compound  space group  functional  heat of formation [eV atom⁻¹]
Ra9Sn4O17  #82  r2SCAN  -2.48
Zn8Ge6IrSbO24  #2  r²SCANh  -1.59
Cu4Si4As4SeS3  #6  HSE06  -0.35
Y3Si6N11  #100  HSE06  -1.42